{"compound": "one N atom on free-standing monolayer 1H-MoS2 with O in place of one S of the upper face", "method": "RPBE-D3(0) on r2SCAN+rVV10 geometries", "remark": "barely checked against measurements; bonds of the sheet break open", "formation energy at the deepest site with ½ N2 as reference [eV]": 3.64, "energy of the deepest site relative to adsorption on the pristine sheet [eV]": 0.04}